DFT results

## Mn3O4 in #141
PBE results
remark: not the ground state
largest on-site spin moment: 3.873 Bohr magnetons
observed: ordered moment 3.17 μB (hausmannite, for Mn, 29 K, octahedral B' site)

## Zn6S5Se in P3m1, neutral S vacancy (site 4 of 5), 36-atom cell, from the pure elements
PET-OMat-S (machine-learned potential) results
defect formation energy: 3.75 eV